Simulation summary

Formula	Symmetry	Functional	E_f [eV atom⁻¹]
LaPtPO	C2/m	r2SCAN+rVV10	-2.1
YNb3C3	P1	DFT (PBEsol)	-0.6
MnInGaAlO6	P3m1	r2SCAN meta-GGA	-2.2
BeSnN2	Pna21	r2SCAN+rVV10	-0.5